Calculated properties

compound	space group	method	remark	energy relative to the P-3m1 order with 8% unlike pairs [meV/atom]
Nb2CN	P3m1	WC	doubtful: it includes the strain energy of another functional's geometry	-15.51